r²SCAN run on Nb₄O₉(O₂) [P1] finished: energy of formation = -2.59 eV/atom
r²SCAN run on Cu₅PdSe₄ [P-4] finished: energy of formation = -0.21 eV/atom
r²SCAN run on NaRh₅P₃ [Pnma] finished: energy of formation = -0.78 eV/atom
r²SCAN run on YV₃₁C₃₁H [C2/m] finished: energy of formation = -0.51 eV/atom